vacancy-compensated Ba-doped Pca2₁ HfO₂, Ba on 3.12% of cation sites and vacancies on 1.56% of O sites, coherently strained (111) film, -2% biaxial, disorder represented by one Hf₃₁BaO₆₃ quasirandom cell, single ferroelectric domain, 1-axis long, 3-axis parallel to the fluorite-referenced polarization / GGA-PBEsol (remark: not checked against measurements) / piezoelectric constant d33,f of a clamped film (along its normal): -3.33 pm/V
wurtzite AlN alloyed with Zn and Si at 8.33% and 8.33% of the cation sites, respectively, (0001) growth plane, -2% biaxial strain, one quasi-random Al₄₀Zn₄Si₄N₄₈ simulation cell, free of domain walls / GGA-PBEsol (remark: the same calculation in r2SCAN+rVV10 missed its lab check) / piezoelectric constant d33,f of a clamped film (along its normal): 2.77 pm/V
polar orthorhombic (Pca21) ZrO2, (001) film at +2% biaxial strain, single domain, axis 1 the long one and 3 along the polarization as counted from fluorite / r²SCAN+rVV10 (remark: not checked against measurements) / piezoelectric constant d33,f of a clamped film (along its normal): -6.64 pm/V
wurtzite AlN alloyed with Mg and Ti at 8.33% and 8.33% of the cation sites, respectively, (0001) growth plane, +1% biaxial strain, one quasi-random Al₄₀Mg₄Ti₄N₄₈ simulation cell, free of domain walls / GGA-PBEsol (remark: the same calculation in r2SCAN+rVV10 missed its lab check) / piezoelectric constant d33,f of a clamped film (along its normal): 8.63 pm/V